First-principles data

| crystal | symmetry | theory | G [GPa] | Young's modulus [GPa] |
|---|---|---|---|---|
| Ta₂Nb₄AuBi | Cmcm, orthorhombic | r2SCAN meta-GGA | 33 | 90 |